DFT results

tetragonal InNi4Pa5 (P4/m, tetragonal)
functional: DFT (r2SCAN)
formation enthalpy: -0.32 eV per atom